Calculated properties

ZnEt2 adsorbed on hydroxylated wurtzite ZnO(0001), with 5.6 bridging OH per nm², coverage 0.92 per nm², intact
functional: r2SCAN+rVV10
remark: the slab has an unscreened polarization field; at best metastable, as a reacted form is lower in r2SCAN+rVV10; a bond of the surface opens
shortest adsorbate Zn–surface Zn bond length: 2.60 Å
shortest adsorbate–surface C–Zn distance: 2.25 Å
shortest adsorbate–surface Zn–O distance: 1.91 Å
maximum change in Zn–C bond length upon adsorption: 0.159 Å
largest Δd(C-C) on adsorption: 0.010 Å